compound  case  method  remark  electronic energy change of the reaction, ΔE [eV]  ΔG_rxn (200 °C, each gas at 1 bar) [eV]  ΔG_rxn (300 °C, each gas at 1 bar) [eV]  ΔG_rxn (400 °C, each gas at 1 bar) [eV]
reaction Rh(acac)3(g) + 12 O2(g) → Rh(s) + 15 CO2(g) + 21/2 H2(g)  acac: acetylacetonate  RPBE//rev-vdW-DF2  this method missed its lab check, putting depositions too far uphill  -46.03  -55.05  -56.55  -58.09